amorphous Ga-Zn oxide (Ga:Zn = 1:1), Ga atom (bonded to 4 O at 1.84 to 1.87 Å) (the higher in coupling of 2 such), defect-free, quenched sample 7
functional: HSE06 on r²SCAN geometries
remark: such values missed their lab check; a learned potential made the glass
quadrupole coupling C_Q of ⁷¹Ga: 16.4 MHz

wurtzite GaN (space group P63mc), Fe on Ga's site next to interstitial F, net spin 3 μB at charge +1 and 4 μB at charge 0, in a metastable form at charge 0
functional: HSE06
remark: the same atoms are lower as another defect; may be a broken-symmetry spin state; the pair isn't bound at some charges; such barriers missed their lab check, and real ones can be far lower
classical capture barrier from the configuration-coordinate curves (hole capture at charge 0): 0.05 eV

AlN, Pt-on-Al substitution, total spin moment of 1 μB in the -2 charge state and 0 μB in the -3 charge state
functional: HISS
remark: such values missed their lab check
emission width at 0 K (electron capture at charge -2): 0.39 eV
emission width at 0 K (hole capture at charge -3): 0.44 eV

SrTiO₃ with an amorphous structure, reaction Ti-O + NH3 → Ti-NH2 + H-O of one molecule with one Ti-O bond, at one 1.98 Å bond picked for a low transition state and for a low product, with the attacked Ti bonded to 5 O, and the leaving O to 3 Ti and 1 Sr at angles of 96°, 107° and 156° to the bond
functional: r²SCAN+rVV10
remark: a learned potential made the glass; other bonds change too
zero-point correction to the energy of the molecule beside the bond before it reacts (relative to the free gas and the empty glass): 0.14 eV

TiAlN₂ (space group I4₁/amd, No. 141), P in an interstitial position, another low-energy site, P kicks out an N and takes its site, P next to 3 Al, 3 Ti and 2 N, host N displaced off lattice sites, 0.08 Å from the nearest ideal N site
functional: r²SCAN
remark: not checked against measurements; the small cell strains the interstitial, raising its energy
relative energy (above r2SCAN's most stable site, which has P next to 3 Al and 3 Ti and 2 N, host N displaced off the lattice sites; without zero-point energy): 0.11 eV

a single Nb adatom at a B step (with a triangular microfacet) of Cu(111)
functional: r²SCAN+rVV10
remark: the adatom is metastable, as it's lower once it enters or rearranges the surface; functionals disagree on its spin
distance to the nearest Cu atom (at the step's foot): 2.54 Å
Bader charge (at the step's foot): 0.81 e
magnitude of its Hirshfeld spin moment (at the step's foot): 2.08 μB

originally adsorbate-free β-Si₃N₄(101̄0) following uptake of 3.0 H atoms nm⁻², 1.32 nm² surface cell
functional: HSE06//r²SCAN+rVV10
remark: a rebuilt layer, which a real surface needn't reach
shift of the vacuum level from the unmodified surface (against the potential deep in the slab): -0.77 eV

amorphous InGaZnO₄ with 6.9 OH groups/nm², In atom (bonded to 3 C, and to O of the surface) of intact adsorbed (3-dimethylaminopropyl)dimethylindium, surface coverage 0.86 nm⁻²
functional: r²SCAN+rVV10
remark: one small patch, and a learned potential made the glass; the surface is metastable, as it has a lower form; partly dissociated, with a bond stretched by over 18%; a bond of the surface opens
shortest bond length In-C: 2.18 Å
longest bond length In-C: 2.21 Å
bond length In-O (to the surface): 2.26 Å
height above the adsorbate-free surface's top heavy atom: 2.0 Å

Mo (space group Im3̄m, No. 229), complex of an interstitial H atom and a substitutional P_Mo defect, 108-site supercell, pair separation 3.63 Å, 1 common host neighbor, H coordinated by 4 Mo
functional: r²SCAN
remark: not checked against measurements
binding energy (positive if they attract): 0.020 eV

SiHCH₃* dissociation to SiCH₃* + H* on the Ti₅Si₃(0001) surface exposing both Si and Ti
functional: optB88-vdW//rev-vdW-DF2
remark: the same calculation in rev-vdW-DF2 missed its lab check; the program warned about an electronic state; the barrier may be too low, as DFT didn't follow the whole path
activation barrier from the adsorbed reactant: 0.38 eV

amorphous indium zinc oxide with an atomic In:Zn ratio of 5:1, Zn atom (neighbours O at 1.93, 1.98, 1.98 and 2.11 Å; nearest metal Zn at 3.15 Å; 4.17 Å from the defect) at interstitial H (charge 0; as H on metal; nearest metals Zn at 1.8 Å, In at 2.2 Å, In at 2.8 Å, In at 3.0 Å and Zn at 3.1 Å)
functional: r²SCAN
remark: a learned potential made the glass; the structure isn't a minimum in HSE06; this form is never the stable one in HSE06
net s spin on the atom (in its PAW sphere): -0.003 electrons
net p spin on the atom (in its PAW sphere): 0.004 electrons
net d spin on the atom (in its PAW sphere): 0.023 electrons

amorphous gallium zinc oxide with an atomic Ga:Zn ratio of 5:1, O atom (bonded to 2 Ga and 1 Zn; 3.84 Å from the defect) at interstitial H (charge +1; as a hydroxyl; nearest metals Ga at 2.4 Å, Zn at 2.6 Å, Ga at 2.6 Å, Zn at 3.1 Å and Ga at 3.1 Å)
functional: LAK on r²SCAN geometries
remark: such values missed their lab check; a learned potential made the glass; includes a lasting rearrangement of the glass
quadrupole coupling C_Q of ¹⁷O: 5.38 MHz

4H-SiC, Be-on-Si substitution adjacent to a B-on-Si substitution, most stable geometry for each charge state
functional: r²SCAN
remark: not checked against measurements
lowest principal value of the elastic dipole (positive if it expands the crystal) (charge 0): -14.3 eV
middle principal value of the elastic dipole (positive if it expands the crystal) (charge 0): -7.9 eV
highest principal value of the elastic dipole (positive if it expands the crystal) (charge 0): -3.6 eV

Cu-decorated Σ3(112)/[11̄0] STGB in fcc-Al, taking the place of aluminum atoms, 5.12 solute atoms per square nanometre
functional: PBEsol + Landauer transport
remark: the same calculation in r2SCAN missed its lab check on pure metals' clean boundaries; may not be converged
specific resistance added to the clean boundary's: 0.080 fΩ m²
specific resistance: 0.376 fΩ m²
mean electron reflection probability: 36.0 %
Landauer conductance per area: 0.9569 ×10¹⁵ S/m²

Ni₂Al₃ (space group P3̄m1, No. 164), Ar in an interstitial position, argon pressure of 1 bar, provided no compound is formed
functional: r²SCAN+rVV10 on rescaled r²SCAN geometries
remark: not checked against measurements
log10 of the solubility in Ar atoms per host atom (100 °C): -96.2
log10 of the solubility in Ar atoms per host atom (400 °C): -56.3
log10 of the solubility in Ar atoms per host atom (800 °C): -37.7

p(2×1)-O/W(110) (0.5 ML, threefold hollow), Zn atom (in C2H5Zn; bonded to C, and to 3 W of the surface) of the adsorbed product of the step ZnEt2 → ZnEt* + Et*, surface coverage 0.88 nm⁻²
functional: r²SCAN ΔSCF on r²SCAN+rVV10 geometries
remark: its lab check passed, but had no case like this; its calibration, in a metal, may not carry over; the product may have lower forms
core-level Zn 2p3/2 binding energy (from the Fermi level, calibrated to one measured line): 1021.37 eV

(001)-oriented anatase TiO₂ after surface hydroxylation (4.7 × 10¹⁴ terminal OH groups/cm²), surface Ti atom (bonded to 5 O, and to O of the adsorbate; 1.6 Å below the adsorbate-free surface's top heavy atom) beside intact adsorbed H2O2, surface coverage 0.78 nm⁻²
functional: r²SCAN+rVV10
remark: the real surface's full reconstruction is left out
shortest bond length Ti-O: 1.82 Å
longest bond length Ti-O: 1.96 Å
bond length Ti-O (to the adsorbate): 2.26 Å

SiO₂(101) (α-cristobalite, single SiOH: 4.9 nm⁻²), O atom (in C9H17N2O3Ti; bonded to C and O) of the adsorbed product of the step O-Ti(C5H5)(NMe2)2* + O3 → O-Ti(NMe2)2(C5H5O3)* (earlier: TiCp(NMe2)3 binds at O-H and loses NMe2 as HNMe2), surface coverage 0.61 nm⁻²
functional: PBEsol ΔSCF on r²SCAN+rVV10 geometries
remark: its lab check passed, but had no case like this; the product may have lower forms; less sure, as electrons probably drifted into a level that the hole pulls down
core-level O 1s binding energy (from the vacuum level of the adsorbate-free surface, calibrated to one measured line): 539.18 eV
core-level O 1s binding-energy shift (relative to the substrate's own line): 1.23 eV

a shorted capacitor of polar (Pca21) HfO2 (001) between Cr(110) electrodes, 8 cation planes thick, bcc Cr strained to fit the film, abrupt single-domain model, polarization counted from cubic fluorite, at the interface that the polarization points toward
functional: r²SCAN+rVV10
remark: not checked against measurements; the electrode is strained by up to 5.4%
areal density of contacts from the film's O to the electrode's Cr: 15.3 per nm²
shortest length of contacts from the film's O to the electrode's Cr: 1.97 Å
mean length of contacts from the film's O to the electrode's Cr: 2.11 Å
areal density of contacts from the film's Hf to the electrode's Cr: 30.6 per nm²
shortest length of contacts from the film's Hf to the electrode's Cr: 2.64 Å
mean length of contacts from the film's Hf to the electrode's Cr: 3.04 Å

amorphous 10:1:1 indium-gallium-zinc oxide, O atom (bonded to 2 In and 1 Ga at 1.99 to 2.08 Å), pristine structure from quench run 7
functional: r²SCAN
remark: such values missed their lab check; a learned potential made the glass
quadrupole coupling C_Q of ¹⁷O: 2.92 MHz
field-gradient asymmetry η: 0.76

clean (001) face of TiSi₂ in the C54 structure, C atom (bonded to H and C, and to Si and Ti of the surface; one of 2 alike) of intact adsorbed C2H2, surface coverage 0.64 nm⁻²
functional: r²SCAN+rVV10
remark: the thin slab distorts; the surface is metastable, as it has a lower form
bond length C-H: 1.09 Å
bond length C-C: 1.39 Å
bond length C-Si (to the surface): 1.86 Å
bond length C-Ti (to the surface): 2.34 Å
height above the adsorbate-free surface's top heavy atom: 1.6 Å

amorphous indium zinc oxide with an atomic In:Zn ratio of 1:5, O atom (bonded to 2 In and 1 Zn; to 3 In and 1 Zn without the defect; 2.39 Å from the defect) at an O vacancy (charge +2; the missing O was bonded to 3 In and 1 Zn; nearest metals In at 2.3 Å, In at 2.4 Å, In at 2.7 Å, Zn at 2.8 Å and Zn at 3.2 Å)
functional: LAK on r²SCAN geometries
remark: such values missed their lab check; a learned potential made the glass
quadrupole coupling C_Q of ¹⁷O: 6.24 MHz

elementary step CH₃NCH₂* + * → CH₃NCH* + H* on NiAl(100) with Al termination
functional: harmonic transition-state theory on optB88-vdW//rev-vdW-DF2
remark: the same calculation in rev-vdW-DF2 missed its lab check on barriers
log10 of the forward rate constant in s⁻¹ (200 °C): 8.1
log10 of the forward rate constant in s⁻¹ (300 °C): 9.1
log10 of the forward rate constant in s⁻¹ (400 °C): 9.9
log10 of the backward rate constant in s⁻¹ (300 °C, per site at unit coverages): 4.8
log10 of the reaction probability per collision from the gas (300 °C): 0.0

SiMe2(NMe2)2 adsorbed on hydroxylated bixbyite In2O3(111), with 3.4 bridging OH per nm², non-dissociative adsorption, θ = 0.56 nm⁻²
functional: RPBE-D3//r²SCAN+rVV10
remark: not checked against measurements
adsorption energy (negative if bound): -1.14 eV